Simulation summary

With GGA-PBEsol, we obtain for rhombohedral Cd1 I1 Li1 Te1 [R3m] (on the lattice of LiMgTeI) a computed band gap of 1.44 eV.